MoO2Cl2 on Si-terminated tetragonal MoSi2(112) with 16.9 preadsorbed Si atoms/nm², supercell area of 1.24 nm²; optB88-vdW//rev-vdW-DF2 (remark: the same calculation in rev-vdW-DF2 missed its lab check on clean surfaces; the surface itself rearranges; the layer rearranges into a lower form than its reference; an adsorbed state may be short-lived; the layer has a lower arrangement that the search missed); adsorption energy penalty vs. the clean surface (positive = weaker binding): 0.53 eV
Mo(C6H6) adsorbed on Mo(110) precovered with 10.7 O per nm², 1.12 nm² cell; RPBE//rev-vdW-DF2 (remark: the same calculation in rev-vdW-DF2 missed its lab check on clean surfaces; the layer has a lower arrangement that the search missed; it binds differently on the clean surface); adsorption energy penalty vs. the clean surface (positive = weaker binding): 0.28 eV